formula, theory, filled d-band upper edge position [eV]
fluorite-type PtSn2, r2SCAN meta-GGA, -2.46